DFT results

compound, symmetry, system, theory, "near-Fermi-level density of states (DOS, window half-width ≈ 0.2 eV) [states/eV per atom]"
Pt1 Ti2 V1, "Ama2, No. 40", -, r2SCAN+rVV10, 0.794
Ag4 Pd2 Ti1, "C2/m, No. 12", external pressure of 20 GPa, DFT (PBEsol), 0.444